an adlayer of CoCp on Co(0001), 0.85 nm² cell
functional: optB88-vdW//rev-vdW-DF2
remark: not checked against measurements
average formation energy per adsorbate with respect to solid Co, CH4 gas and H2 gas, 1.2 adsorbates/nm²: 5.10 eV
average formation energy per adsorbate with respect to solid Co, CH4 gas and H2 gas, 3.5 adsorbates/nm²: 5.18 eV
average formation energy per adsorbate with respect to solid Co, CH4 gas and H2 gas, 4.7 adsorbates/nm²: 5.66 eV

4H-SiC (space group P63mc), N on C's site next to interstitial N, 4H polytype, charge +1, spin 1/2, on the quasi-cubic site of C, about Cs symmetry, nucleus: Si with 1 N at 1.72 Å and 3 C at 1.84 to 1.90 Å, 2.51 Å from the atom with the most spin
functional: HSE06
spin density integrated over the atom's Voronoi cell: 0.022 electrons
net s-electron spin within the atom's projector augmented-wave sphere: 0.008 electrons
l = 1 component of the spin population in the atom's PAW sphere: 0.009 electrons
d-projected spin magnetization within the atom's PAW sphere: 0.008 electrons

the reaction acac* + O* → CH3C(O)CHC(CH2)O* + OH* on Ru(10-11), acac: acetylacetonate
functional: r²SCAN+rVV10//rev-vdW-DF2
remark: not checked against measurements
reaction energy with each species adsorbed separately: -0.03 eV

low-density a-InGaZnO4 (ρ = 5.53 g/cm³), O atom (bonded to 2 In and 2 Zn; 3.96 Å from the defect) at interstitial H (charge +1; as a hydroxyl; nearest metals In at 2.6 Å, In at 2.6 Å, Ga at 2.8 Å, Zn at 3.1 Å and In at 3.1 Å)
functional: LAK on r²SCAN geometries
remark: such values missed their lab check; a learned potential made the glass; includes a lasting rearrangement of the glass
electric quadrupole coupling constant C_Q of the O-17 nucleus: 1.97 MHz